{"formula": "LiSrSb", "sg": "Pnma", "xc": "HSE06 hybrid DFT", "calculated smallest valence-to-conduction band separation at the same k-point [eV]": 1.20, "calculated E_g^SOC [eV]": 1.03}
{"formula": "Na2Mo2O7", "sg": "Cmce", "xc": "r2SCAN meta-GGA", "ρ [g/cm³]": 3.71, "signed distance to the hull of all other phases (positive above) [meV per atom]": -18, "cohesive energy E_c [eV atom⁻¹]": 5.23, "expt.": "density = 3.53 g/cm³ (orthorhombic)"}
{"formula": "trirutile-type Bi2MgO6", "xc": "r2SCAN meta-GGA", "magnetic moment per atom [μB per atom]": 0.00}
{"formula": "CePd2Sn3", "sg": "Pbcm", "xc": "r2SCAN meta-GGA", "remark": "the magnetic order is undecided", "magnetic moment per atom [μB per atom]": 0.00}